Calculated properties

We ran r2SCAN+rVV10 on a free-standing (011) slab of polar orthorhombic (Pca21) ZrO2 with 4 cation layers (c-axis polarization, 38 Å² cell, 3 H2O added to each surface, 1 H⁺ relocated from the positively poled to the negatively poled surface) (remark: not checked against measurements; some molecules are loosely bound and turn easily; sensitive to the arrangement of H) and found that its vacuum level of the positively polarized surface relative to the negatively polarized surface is -0.75 eV.
When a free-standing (100) slab of polar orthorhombic (Pca21) Hf0.5Zr0.5O2 with 6 cation layers (polar axis: c, cation order: alternating Hf/Zr planes, biaxial strain: +3%, adsorbates: none) is calculated with PBEsol on r2SCAN+rVV10 geometries (remark: not checked against measurements; it may have no barrier to the lower form; only metastable), the vacuum level of the positively polarized surface relative to the negatively polarized surface is -0.43 eV.